Within harmonic transition-state theory on optB88-vdW//rev-vdW-DF2, the reaction Ru(MeCp)2* → Ru(cyclo[C(CH2)CHCHCHCH])(MeCp)* + H* on Ru(0001) precovered with 7.5 CO per nm² (lateral cell area: 1.59 nm²) (remark: the same calculation in rev-vdW-DF2 missed its lab check on clean surfaces' barriers; any barrier to entering the layer is left out; may be too fast, as any rise to the separated fragments isn't counted) is found to have a log10 of the reaction probability per collision from the gas (300 °C, if the layer doesn't block it) of 0.0.
An O atom (in OH; bonded to H, and to C of the surface; donating an H bond to O) of reacted atomic O (turned into OH (with H from the slab, on C)) on OCH₃-terminated α-cristobalite SiO₂(101) (4.9 OCH₃/nm²) (surface coverage 0.61 nm⁻²) was studied in r2SCAN+rVV10 (remark: other products may be lower), where its bond length O-H equals 0.98 Å, its bond length O-C (to the surface) equals 1.38 Å, its hydrogen-bond length from H to its acceptor (donated to O) equals 1.80 Å and its height above the adsorbate-free surface's top heavy atom equals 0.7 Å.
Within optB88-vdW//rev-vdW-DF2, the reaction SiH2Cl2* → SiH2Cl* + Cl* on Si-terminated C54-TiSi2(111) precovered with 3.9 (Cp) per nm² (1.82 nm² cell) (remark: the same calculation in rev-vdW-DF2 missed its lab check on clean surfaces' barriers; the layer has a lower arrangement that the search missed; the barrier may be too high, as the path starts above the reactants' lowest state; only an estimate, as no saddle converged; it binds differently on the clean surface; the clean surface's cell may differ in width; the clean surface's value is doubtful; further bonds break past the saddle) is found to have an energy of the transition state less that on the clean surface, both relative to the gas of 0.92 eV.
2H-MoS₂ (space group P63/mmc) with W replacing 4.17% of the Mo atoms (7.7×10²⁰ cm⁻³) (bulk layered compound, periodic impurities in the neutral charge state, lattice vectors from r2SCAN+rVV10 before doping, SOC off) was studied in LAK on r2SCAN+rVV10 geometries (remark: not checked against measurements), where its band velocity relative to the undoped band's (corrected for the array's band folding, conduction band, at the level that one electron per dopant would reach) equals 1.01, its spectral weight kept by the unfolded band (conduction band, at the level that one electron per dopant would reach) equals 98 %, its share of the band on W (conduction band, at the level that one electron per dopant would reach) equals 1.7 % and its share of the band on the replaced atom before doping (conduction band, at the level that one electron per dopant would reach) equals 2.9 %.
Within BEEF-vdW on rev-vdW-DF2 geometries, an ordered monolayer of the sulfonic acid C12H26O3S (R-SO3H → RSO3* + H*, R = dodecyl, H* on a surface anion) on bare m-ZrO₂(001) surface (remark: this kind of calculation missed its lab check; at one density or more, includes a rearrangement of the surface) is found to have a packing density with the lowest energy per molecule (out of 2.48 and 3.73) of 2.48 molecules/nm².
NbOI₂-structured monolayer NbOBr₂ (under -1% biaxial strain, relaxed from a polar initial structure) was studied in r2SCAN+rVV10 (remark: not checked against measurements), where its valence band maximum relative to the vacuum above (at X) equals -6.025 eV and its conduction band minimum relative to the vacuum above (at Y) equals -4.954 eV.
Within r2SCAN+rVV10, tin disulfide (space group P3̄m1) (1T, tension along [21̄1̄0], other stresses relaxed) is found to have a distance between the Sn-S neighbours that the load stretches most (at 12.5% tensile strain) of 2.701 Å and a distance between the Sn-S neighbours that the load stretches most (at 15% tensile strain) of 2.730 Å.
The band of the Si-O stretch of OH bonded to Si (the higher in wavenumber of 2 such; one mode per cell) at the reacting site before the step O-H* + HfCl4 → O-HfCl3* + HCl on Si(111) slab bearing a single chemisorbed OH on every top-layer atom (A_cell = 1.2 nm²) was studied in DFT-PBEsol (remark: an idealized termination), where its harmonic wavenumber equals 832 cm-1.
Within DD-r2SCAN, Al on Sc's site next to a vacancy of O in cubic Sc2O3 (space group Ia-3) (in its lowest form at each charge) (remark: the supercell may bias an open shell's anisotropy; not checked against measurements) is found to have a lowest principal value of the elastic dipole (positive if it expands the crystal) (charge +1, Fermi level at the valence band top) of -11.7 eV, a middle principal value of the elastic dipole (positive if it expands the crystal) (charge +1, Fermi level at the valence band top) of -8.5 eV and a highest principal value of the elastic dipole (positive if it expands the crystal) (charge +1, Fermi level at the valence band top) of -5.8 eV.
A surface Al atom (bonded to 4 O, and to O of the adsorbate; 1.1 Å below the adsorbate-free surface's top heavy atom) beside intact adsorbed acetic acid on bare amorphous Al2O3 (coverage 0.90 per nm²) was studied in r2SCAN ΔSCF on r2SCAN+rVV10 geometries (remark: one small patch, and a learned potential made the glass; its calibration, in a metal, may not carry over; at best metastable, as a reacted form is lower), where its core-level Al 2p3/2 binding energy (from the vacuum level of the adsorbate-free surface, calibrated to one measured line) equals 80.39 eV.
Si on B's site next to a vacancy of N in BN (space group F-43m) (charge +1, spin 1/2, about Cs symmetry, nucleus: Si with 3 N at 1.76 to 1.81 Å, part of the defect, 2.27 Å from the atom with the most spin) was studied in PBEsol on HSE06 geometries, where its net spin on the atom (in its Voronoi cell) equals 0.169 electrons.
Within r2SCAN+rVV10, perovskite (KTaO₃)_8 containing 1 substitutional Na at K positions (stress-free, space group Pm-3m, pseudocubic axes a ≤ b ≤ c) (remark: this method missed its lab check; its force constants are noisier than usual; the soft mode is very sensitive to the pseudopotentials) is found to have a soft-mode frequency along a of 76 cm-1, a soft-mode frequency along b of 76 cm-1, a soft-mode frequency along c of 76 cm-1, a soft-mode share of the ionic permittivity along a of 0.94, a soft-mode share of the ionic permittivity along b of 0.94 and a soft-mode share of the ionic permittivity along c of 0.94.
Within LAK with a full core hole on r2SCAN geometries, the O atom (of those within 4 Å) whose 1s level changes most at an O vacancy (charge 0) in amorphous 1:1:2 indium-gallium-zinc oxide (remark: such values missed their lab check; a learned potential made the glass; some sites may ionize in a larger cell; some sites aren't minima in HSE06; some sites include a lasting rearrangement of the glass) is found to have an onset of the O K-edge absorption (where the cross-section reaches 0.25 Mb, with 1 eV broadening, calibrated to ZnO's measured peak, mean over 32 sites) of 531.83 eV, an onset of the O K-edge absorption (where the cross-section reaches 0.25 Mb, with 1 eV broadening, calibrated to ZnO's measured peak, lowest of 32 sites) of 530.74 eV, an onset of the O K-edge absorption (where the cross-section reaches 0.25 Mb, with 1 eV broadening, calibrated to ZnO's measured peak, highest of 32 sites) of 532.65 eV, a scatter (1σ) of the onset of the O K-edge absorption (over 32 sites) of 0.44 eV, an onset of the O K-edge absorption (where the cross-section reaches 0.25 Mb, with 1 eV broadening, calibrated to ZnO's measured peak, mean over the 4 sites where it's bonded to 2 Ga and 1 Zn) of 532.20 eV and an onset of the O K-edge absorption (where the cross-section reaches 0.25 Mb, with 1 eV broadening, calibrated to ZnO's measured peak, mean over the 3 sites where it's bonded to 1 Ga and 3 Zn) of 532.27 eV.
Within DFT (r2SCAN), the silicon–oxygen complex (Si_Hf–Oᵢ) in polar orthorhombic hafnium oxide (space group Pca2₁) (charge -2, at a 3-fold site of O, C1 symmetry, atom: the defect's Si, with 4 O as neighbours) is found to have an on-site force constant (stiffest axis, with all other atoms held) of 35.3 eV/Å², an on-site force constant (middle axis, with all other atoms held) of 34.9 eV/Å² and an on-site force constant (softest axis, with all other atoms held) of 30.3 eV/Å².
Li_i near the a-Al₂O₃/a-InGa₃Zn₂O₈ interface (0.6 Å into the amorphous Al2O3 from interface 2, bonded to 1 Al + 5 O at charge +1, Fermi level at the VBM of amorphous InGa3Zn2O8, against bcc Li) was studied in DFT (r2SCAN) (remark: one site in one model; not checked against measurements), where its formation energy (charge +1) equals -3.33 eV.
Indium diffusing interstitially in molybdenum disilicide (space group I4/mmm) was studied in PBEsol on r2SCAN geometries (remark: not checked against measurements; a lower, disordered structure isn't counted), where its migration barrier (within the (001) plane) equals 1.94 eV and its upper bound on the migration barrier (in all three dimensions) equals 3.68 eV.
Within DFT (r2SCAN), a near-interface O vacancy with H incorporated in an amorphous Al₂O₃/bixbyite In₂O₃(001) stack (d_int = 0.0 Å (in a-Al₂O₃, from interface #2)) (remark: one site in one model; a nearby site is lower; a lower state of another sort isn't counted; the passivant doesn't stay bonded at the defect; its depth differs with its charge; not checked against measurements) is found to have a binding energy (positive if bound) relative to a free H atom (charge +1 before and after) of 3.71 eV.
The boron–nitrogen complex (B_Ga–Nᵢ) in α-gallium nitride (charge +3, Cs symmetry, local vibrational mode: the 10th highest of 13, in a phonon gap) was studied in DFT (r2SCAN), where its share of the mode's kinetic energy (on an N 1.45 Å from the defect's B) equals 0.39, its share of the mode's kinetic energy (on the defect's B) equals 0.22, its share of the mode's kinetic energy (on an N 1.32 Å from the defect's N, the higher in share of 2 such) equals 0.11, its share of the mode's kinetic energy (on an N 1.32 Å from the defect's N, the lower in share of 2 such) equals 0.10, its share of the mode's kinetic energy (on an N 1.46 Å from the defect's B) equals 0.04 and its angle of the motion from the c axis (for the defect's B) equals 88 degrees.
A substitutional arsenic impurity at the oxygen site in bixbyite indium oxide (space group Ia3̄) was studied in DFT (r2SCAN), where its distance from the As atom to its nearest neighbour, O (charge +7) equals 1.75 Å and its displacement of the As atom from the lattice site (charge +7) equals 1.76 Å.
A C atom (in C2H3O2; bonded to 2 O and C) of reacted acetic acid (split into C2H3O2 (on Zn) and H (on O)) on clean wurtzite ZnO(101̄0) (surface coverage 0.75 nm⁻²) was studied in HSE06 ΔSCF on r2SCAN+rVV10 geometries (remark: not checked against measurements; other products may be lower; less sure, as electrons probably drifted into a level that the hole pulls down), where its core-level C 1s binding-energy shift (relative to C bonded to 2 O and C in gaseous AcOH) equals -1.54 eV.
Within rev-vdW-DF2 with HSE06 band edges, a substitutional antimony impurity at the magnesium site in ordered Mg₀.₅Zn₀.₅Se (space group P4̄m2) (ordered alloy, chemical potentials referenced to the elemental phases) (remark: not checked against measurements) is found to have a formation energy with Fermi level in mid gap of 3.40 eV and a most stable charge with Fermi level in mid gap of 1 e.
Within r2SCAN+rVV10, an N dangling bond (backed by two Al and one Ga) near the interface of SiO2 on the polar faces of Al0.25Ga0.75N (0.8 Å into the Al0.25Ga0.75N from interface 2, the N face, (000-1), of Al0.25Ga0.75N against SiO2, total charge 0, reaction: N-H + H′2 → N-H′ + HH′) (remark: one path at one site in one model; not checked against measurements) is found to have a forward barrier of 1.51 eV, a reverse barrier of 1.51 eV and a reaction energy (final less initial state) of 0.00 eV.
Within DFT (r2SCAN), Tc on Al's site in wurtzite AlN (space group P63mc) (net spin 5 μB at charge -1 and 4 μB at charge -2) (remark: such values missed their lab check) is found to have an emission width at 0 K (hole capture at charge -2) of 0.46 eV.
an isolated Ta adatom at the B-type step (triangular microfacet) on Re(0001) was studied in transition-state theory on r2SCAN+rVV10 (remark: this method missed its lab check on barriers; the prefactor is assumed, and may be tenfold off), where its rate per path of descending the step by exchange (25 °C) equals 0.00022 s⁻¹, its rate per path of descending the step by exchange (100 °C) equals 0.35 s⁻¹, its rate per path of descending the step by exchange (250 °C) equals 1500 s⁻¹ and its rate per path of descending the step by exchange (400 °C) equals 160000 s⁻¹.
Cd on In's site next to S on P's site in zinc-blende InP (space group F-43m) (charge 0, atom: P with 1 Cd at 2.52 Å and 3 In at 2.53 to 2.54 Å, 2.5 Å from the defect) was studied in r2SCAN ΔSCF (remark: such values missed their lab check, which had only other elements; one k-point can split like atoms by about 0.3 eV), where its core-level P 2p binding-energy shift (relative to the perfect crystal) equals -0.24 eV, its initial-state part of the P 2p shift (relative to the perfect crystal) equals -0.26 eV and its final-state (screening) part of the P 2p shift (relative to the perfect crystal) equals 0.02 eV.
Within r2SCAN+rVV10, antipolar orthorhombic (Pbca) HfO2 with Ca on 6.25% of the cation sites and compensating vacancies on 3.12% of the O sites (clamped to the polar phase's (001) plane at 0% biaxial strain, in its own lowest orientation, one quasi-random Hf30Ca2O62 cell) (remark: not checked against measurements) is found to have a shortest edge of the pseudocubic cell of 5.023 Å, a middle edge of the pseudocubic cell of 5.075 Å and a longest edge of the pseudocubic cell of 5.241 Å.
Within r2SCAN+rVV10, a Pt(001) top electrode / P4mm PbTiO₃(001) / SrO-terminated SrRuO₃(001) bottom electrode stack under short-circuit conditions (thickness 17 cation planes, TiO₂ ending, SrRuO₃ (cubic perovskite) and Pt (fcc) strained to fit the film, abrupt monodomain, downward polarization reached by spontaneous reversal of an initially upward one) (remark: not checked against measurements; carriers spilled into the film in r2SCAN+rVV10, so barriers and fields reflect a pinned band edge, not the interface) is found to have an out-of-plane electric field in the film (negative if it opposes the polarization) of -3.2 MV/cm.
Within DFT-PBEsol, a single Zr adatom at a close-packed step of Mo(110) (remark: the same calculation in r2SCAN+rVV10 missed its lab check on barriers) is found to have a hopping barrier on the upper terrace of 0.293 eV, a hopping barrier along the step's foot of 0.471 eV, a barrier for descending the step by a hop, from its upper edge of 1.411 eV, a Ehrlich-Schwoebel barrier by a hop (descent saddle less terrace saddle) of 1.472 eV, a barrier for descending the step by exchange, from its upper edge of 0.881 eV and a Ehrlich-Schwoebel barrier by exchange (descent saddle less terrace saddle) of 0.942 eV.
the aqueous [Fe(C₄H₁₄N₃)(OH)(H₂O)₃]³⁺ ion (octahedral, sextet, ligand bound by 2 amine N, protonated at amine N; ligand, in any protonation state: diethylenetriamine) was studied in ωB97M-V/SMD//B3LYP-D4 with no outer waters, where its intrinsic atomic orbital charge on Fe equals 1.90 e, its intrinsic atomic orbital charge on the diethylenetriamine ligand equals 1.27 e, its intrinsic atomic orbital charge on the hydroxide ligand equals -0.54 e, its mean intrinsic atomic orbital charge per water ligand equals 0.13 e, its intrinsic atomic orbital charge on the most positive H equals 0.449 e and its spin population on Fe equals 4.32.
cleavage of iodine from surface-bound SiH₂I, with SiH₂ and I both staying adsorbed, on Mo₅Si₃(110) terminated by silicon was studied in harmonic transition-state theory on optB88-vdW//rev-vdW-DF2 (remark: the same calculation in rev-vdW-DF2 missed its lab check on barriers), where its log10 of the forward rate constant in s⁻¹ (200 °C) equals 7.9, its log10 of the forward rate constant in s⁻¹ (300 °C) equals 8.7, its log10 of the forward rate constant in s⁻¹ (400 °C) equals 9.2 and its log10 of the backward rate constant in s⁻¹ (300 °C, per site at unit coverages) equals 4.1.
a bilayer of GaSe-type Ga2SSe (S-Ga-Ga-Se from the bottom) sliding from AbbA BaaB to AbbA CbbC stacking (sites lettered from the bottom, anions in capitals) was studied in HSE06-D3(BJ) on r2SCAN+rVV10 geometries (remark: not checked against measurements), where its change in the electrostatic potential step (vacuum above minus below) equals 7.9 mV and its switchable 2D polarization (half the magnitude of the change in the vertical dipole per area) equals 0.035 pC/m.
(001)-oriented polar orthorhombic Hf₀.₅Zr₀.₅O₂ (space group Pca2_1) between short-circuited nitrogen-terminated TiN(111) electrodes (film of 8 cation layers, ordered alloy, rock-salt TiN strained to the film lattice, abrupt monodomain model, polarization zero in cubic fluorite, O deficit of 1/2 per outermost cation at the top interface, polarization pointing toward the top interface) was studied in TASK on r2SCAN+rVV10 geometries (remark: not checked against measurements; an electrode reconstructed), where its out-of-plane electric field in the film (negative if it opposes the polarization) equals 1.0 MV/cm.